DFT results

Task: estimate the DFT (PBEsol) result for Ru4GeSi (P-6m2, no. 187) (pressure: 4 GPa).
Answer: atomic volume 13.2 Å³ per atom